| Formula | System | Functional | Remark | Result |
|---|---|---|---|---|
| pristine TiN(100) | MoCl5 adsorbed on a full inhibitor layer of acetone (bound by acetone → C3H5O* + ½ H2; 3.4 per nm²), simulation cell cross-section 1.78 nm² | transition-state theory on optB88-vdW//r2SCAN+rVV10 | not checked against measurements; with estimated vibrations | Arrhenius Ea for molecular desorption at 400 °C 2.28 eV; log10 of the rate coefficient for molecular desorption in s⁻¹ at 250 °C -2.7; log10 of the rate coefficient for molecular desorption in s⁻¹ at 400 °C 2.2; log10 of the rate coefficient for molecular desorption in s⁻¹ at 550 °C 5.3 |
| amorphous Si3N4 with 4.3 NH2 and 4.3 NH per nm² | (cyclopentadienyl)tris(dimethylamido)hafnium adsorbed, 1.16 nm² cell | transition-state theory on r2SCAN+rVV10 | not checked against measurements; a lower, reacted state exists; one patch of a glass that a learned potential made; the slab has a lower form | Arrhenius Ea for molecular desorption at 250 °C 0.98 eV; log10 of the desorption prefactor of the molecularly adsorbed species in s⁻¹ at 250 °C 19.2; log10 of the rate coefficient for molecular desorption in s⁻¹ at 150 °C 7.5; log10 of the rate coefficient for molecular desorption in s⁻¹ at 250 °C 9.8; log10 of the rate coefficient for molecular desorption in s⁻¹ at 350 °C 11.3; log10 of the rate coefficient for molecular desorption in s⁻¹ at 450 °C 12.3 |
| clean C54-TiSi2(001) | H2O adsorbed on a full inhibitor layer of butanal (bound by butanal → C4H7O* + H*; 3.8 per nm²), simulation cell cross-section 1.57 nm² | transition-state theory on optB88-vdW//r2SCAN+rVV10 | r2SCAN+rVV10 missed its lab check on layers' densities and losses; the slab has a lower form | Arrhenius Ea for molecular desorption at 250 °C 0.42 eV; log10 of the rate coefficient for molecular desorption in s⁻¹ at 150 °C 9.4; log10 of the rate coefficient for molecular desorption in s⁻¹ at 250 °C 10.3; log10 of the rate coefficient for molecular desorption in s⁻¹ at 350 °C 11.0; log10 of the rate coefficient for molecular desorption in s⁻¹ at 450 °C 11.4 |
| clean (111) surface of copper | HfCl4 adsorbed on a full inhibitor layer of diethyl disulfide (bound by Et2S2 → 2 C2H5S*; 2.7 per nm²), less one molecule per cell,, simulation cell cross-section 1.48 nm² | transition-state theory on optB88-vdW//r2SCAN+rVV10 | not checked against measurements; the inhibitors move aside, over an unknown barrier; the reference layer relaxed to a lower form; with estimated vibrations | Arrhenius Ea for molecular desorption at 250 °C 1.70 eV; log10 of the rate coefficient for molecular desorption in s⁻¹ at 150 °C -3.5; log10 of the rate coefficient for molecular desorption in s⁻¹ at 250 °C 0.4; log10 of the rate coefficient for molecular desorption in s⁻¹ at 350 °C 3.1 |
| bare Ru(0001) | tris(acetylacetonato)rhodium adsorbed on a full inhibitor layer of aniline (bound by aniline → C6H6N* + ½ H2; 1.9 per nm²), less one molecule per cell,, 1.57 nm² cell | transition-state theory on rev-vdW-DF2//r2SCAN+rVV10 | not checked against measurements; with estimated vibrations | Arrhenius Ea for molecular desorption at 250 °C 1.45 eV; log10 of the rate coefficient for molecular desorption in s⁻¹ at 150 °C 5.4; log10 of the rate coefficient for molecular desorption in s⁻¹ at 250 °C 8.8; log10 of the rate coefficient for molecular desorption in s⁻¹ at 350 °C 11.0 |
| amorphous Al2O3 surface bearing 7.2 OH groups per nm² | (cyclopentadienyl)indium adsorbed on a full inhibitor layer of (dimethylamino)trimethylsilane (bound by SiMe3(NMe2) + H* → SiC3H9* + C2H7N; 2.7 per nm²), less one molecule per cell,, simulation cell cross-section 1.11 nm² | transition-state theory on ωB97M-V//r2SCAN+rVV10 | not checked against measurements; one patch of a glass that a learned potential made; the slab has a lower form; with estimated vibrations | Arrhenius Ea for molecular desorption at 250 °C 0.88 eV; log10 of the rate coefficient for molecular desorption in s⁻¹ at 150 °C 5.6; log10 of the rate coefficient for molecular desorption in s⁻¹ at 250 °C 7.6; log10 of the rate coefficient for molecular desorption in s⁻¹ at 350 °C 9.0 |
| amorphous WO3 with 4.1 OH per nm² (a model of tungsten's native oxide) | HfCl4 adsorbed on a full inhibitor layer of trimethoxy(propyl)silane (bound by Si(nPr)(OMe)3 + H* → SiC5H13O2* + CH4O; 2.0 per nm²), less one molecule per cell,, 1.46 nm² cell | transition-state theory on ωB97M-V//r2SCAN+rVV10 | not checked against measurements; one patch of a glass that a learned potential made; with estimated vibrations | Arrhenius Ea for molecular desorption at 250 °C 1.74 eV; log10 of the rate coefficient for molecular desorption in s⁻¹ at 150 °C -3.0; log10 of the rate coefficient for molecular desorption in s⁻¹ at 250 °C 1.0; log10 of the rate coefficient for molecular desorption in s⁻¹ at 350 °C 3.7 |
| amorphous SiO2 surface bearing 4.1 OH groups per nm² | HfCl4 adsorbed on a full inhibitor layer of benzoic acid (bound by PhCOOH + OH* → C7H5O2* + H2O; 3.4 per nm²), less one molecule per cell,, simulation cell cross-section 1.45 nm² | transition-state theory on HSE06-D3(BJ)//r2SCAN+rVV10 | not checked against measurements; one patch of a glass that a learned potential made; the slab has a lower form; with estimated vibrations | Arrhenius Ea for molecular desorption at 250 °C 1.59 eV; log10 of the rate coefficient for molecular desorption in s⁻¹ at 150 °C -0.7; log10 of the rate coefficient for molecular desorption in s⁻¹ at 250 °C 3.0; log10 of the rate coefficient for molecular desorption in s⁻¹ at 350 °C 5.4 |
| 4H-SiC(0001) with each outermost Si atom capped by a single OH | tetrakis(ethylmethylamido)hafnium adsorbed, simulation cell cross-section 1.80 nm² | transition-state theory on ωB97M-V//r2SCAN+rVV10 | not checked against measurements; on the hexagonally stacked one of this polytype's two terraces | Arrhenius Ea for molecular desorption at 250 °C 0.79 eV; log10 of the rate coefficient for molecular desorption in s⁻¹ at 150 °C 10.3; log10 of the rate coefficient for molecular desorption in s⁻¹ at 250 °C 12.1 |
| pristine amorphous HfO2 | (1-ethyl-1,4-cyclohexadiene)(ethylbenzene)ruthenium adsorbed, simulation cell cross-section 1.19 nm² | transition-state theory on ωB97M-V//r2SCAN+rVV10 | not checked against measurements; one patch of a glass that a learned potential made | Arrhenius Ea for molecular desorption at 250 °C 1.74 eV; log10 of the rate coefficient for molecular desorption in s⁻¹ at 150 °C -2.2; log10 of the rate coefficient for molecular desorption in s⁻¹ at 250 °C 1.8; log10 of the rate coefficient for molecular desorption in s⁻¹ at 350 °C 4.5; log10 of the rate coefficient for molecular desorption in s⁻¹ at 450 °C 6.4 |
| hydroxylated hexagonal La2O3(0001), with 10.0 OH per nm² | bis(ethylcyclopentadienyl)ruthenium adsorbed, 1.20 nm² cell | transition-state theory on HSE06-D3(BJ)//r2SCAN+rVV10 | not checked against measurements; the slab has a lower form; the surface has many forms, and lower ones may exist | Arrhenius Ea for molecular desorption at 250 °C 1.13 eV; log10 of the rate coefficient for molecular desorption in s⁻¹ at 150 °C 4.2; log10 of the rate coefficient for molecular desorption in s⁻¹ at 250 °C 6.8; log10 of the rate coefficient for molecular desorption in s⁻¹ at 350 °C 8.5; log10 of the rate coefficient for molecular desorption in s⁻¹ at 450 °C 9.8 |
| w-CoO(0001) with a bridging OH density of 5.7 × 10¹⁴ cm⁻² (Co native oxide model) | (cyclopentadienyl)tris(dimethylamido)hafnium adsorbed, simulation cell cross-section 1.40 nm² | transition-state theory on HSE06-D3(BJ)//r2SCAN+rVV10 | not checked against measurements; includes a rearrangement of the surface | Arrhenius Ea for molecular desorption at 250 °C 1.58 eV; log10 of the rate coefficient for molecular desorption in s⁻¹ at 150 °C 4.6; log10 of the rate coefficient for molecular desorption in s⁻¹ at 250 °C 8.2; log10 of the rate coefficient for molecular desorption in s⁻¹ at 350 °C 10.6; log10 of the rate coefficient for molecular desorption in s⁻¹ at 450 °C 12.3 |
| bare W(110) | tetraisopropoxohafnium adsorbed on a full inhibitor layer of aniline (bound by aniline → C6H6N* + ½ H2; 2.7 per nm²), 1.48 nm² cell | transition-state theory on optB88-vdW//r2SCAN+rVV10 | not checked against measurements; with estimated vibrations | Arrhenius Ea for molecular desorption at 250 °C 1.51 eV; log10 of the rate coefficient for molecular desorption in s⁻¹ at 150 °C 1.9; log10 of the rate coefficient for molecular desorption in s⁻¹ at 250 °C 5.3; log10 of the rate coefficient for molecular desorption in s⁻¹ at 350 °C 7.6 |
| (NH2 + H)/Si(100)-(2×1) (1 NH2 and 1 H per dimer, all NH2 on the same side of the row) | HfCl4 adsorbed on a full inhibitor layer of butanethiol (bound by BuSH + NH2* → C4H9S* + NH3; 3.4 per nm²), simulation cell cross-section 1.18 nm² | transition-state theory on optB88-vdW//r2SCAN+rVV10 | not checked against measurements; with estimated vibrations | Arrhenius Ea for molecular desorption at 250 °C 0.95 eV; log10 of the rate coefficient for molecular desorption in s⁻¹ at 150 °C 5.6; log10 of the rate coefficient for molecular desorption in s⁻¹ at 250 °C 7.8; log10 of the rate coefficient for molecular desorption in s⁻¹ at 350 °C 9.3 |
| amorphous MoO3 slab with a surface OH density of 4.1 per nm², modeling the native oxide on molybdenum | MoCl5 adsorbed on a full inhibitor layer of butylphosphonic acid (bound by BuPO3H2 + OH* → PC4H10O3* + H2O; 3.4 per nm²), less one molecule per cell,, simulation cell cross-section 1.46 nm² | transition-state theory on rev-vdW-DF2//r2SCAN+rVV10 | not checked against measurements; one patch of a glass that a learned potential made; the reference layer relaxed to a lower form; with estimated vibrations | Arrhenius Ea for molecular desorption at 400 °C 0.80 eV; log10 of the rate coefficient for molecular desorption in s⁻¹ at 250 °C 9.7; log10 of the rate coefficient for molecular desorption in s⁻¹ at 400 °C 11.4; log10 of the rate coefficient for molecular desorption in s⁻¹ at 550 °C 12.5 |
| bare Co(0001) | dimethylbis(methylcyclopentadienyl)hafnium adsorbed, 1.47 nm² cell | transition-state theory on rev-vdW-DF2//r2SCAN+rVV10 | this method missed its lab check on desorption | Arrhenius Ea for molecular desorption at 250 °C 1.21 eV; log10 of the rate coefficient for molecular desorption in s⁻¹ at 150 °C 5.4; log10 of the rate coefficient for molecular desorption in s⁻¹ at 250 °C 8.2; log10 of the rate coefficient for molecular desorption in s⁻¹ at 350 °C 10.0; log10 of the rate coefficient for molecular desorption in s⁻¹ at 450 °C 11.4 |
| Mo(110) with a (2×1) array of threefold-coordinated O adatoms at a coverage of 0.5 ML | tetrakis(dimethylamido)hafnium adsorbed on a full inhibitor layer of aniline (bound by aniline → C6H6N* + ½ H2; 3.9 per nm²), less one molecule per cell,, simulation cell cross-section 1.82 nm² | transition-state theory on r2SCAN+rVV10 | not checked against measurements; with estimated vibrations | Arrhenius Ea for molecular desorption at 250 °C 0.81 eV; log10 of the desorption prefactor of the molecularly adsorbed species in s⁻¹ at 250 °C 19.1; log10 of the rate coefficient for molecular desorption in s⁻¹ at 150 °C 9.4; log10 of the rate coefficient for molecular desorption in s⁻¹ at 250 °C 11.3; log10 of the rate coefficient for molecular desorption in s⁻¹ at 350 °C 12.5 |
| bare Pt(111) | tricarbonyl(trimethylenemethane)ruthenium adsorbed on a full inhibitor layer of butylphosphonic acid (bound by BuPO3H2 → PC4H10O3* + ½ H2; 4.8 per nm²), less one molecule per cell,, 1.67 nm² cell | transition-state theory on optB88-vdW//r2SCAN+rVV10 | not checked against measurements; the reference layer relaxed to a lower form; with estimated vibrations | Arrhenius Ea for molecular desorption at 250 °C 0.79 eV; log10 of the rate coefficient for molecular desorption in s⁻¹ at 150 °C 8.1; log10 of the rate coefficient for molecular desorption in s⁻¹ at 250 °C 9.9; log10 of the rate coefficient for molecular desorption in s⁻¹ at 350 °C 11.1 |
| pristine TiC(100) | tricarbonyl(2,3-dimethylbutadiene)ruthenium adsorbed, simulation cell cross-section 1.21 nm² | transition-state theory on optB88-vdW//r2SCAN+rVV10 | not checked against measurements | Arrhenius Ea for molecular desorption at 250 °C 1.73 eV; log10 of the rate coefficient for molecular desorption in s⁻¹ at 150 °C 0.7; log10 of the rate coefficient for molecular desorption in s⁻¹ at 250 °C 4.7; log10 of the rate coefficient for molecular desorption in s⁻¹ at 350 °C 7.4; log10 of the rate coefficient for molecular desorption in s⁻¹ at 450 °C 9.3 |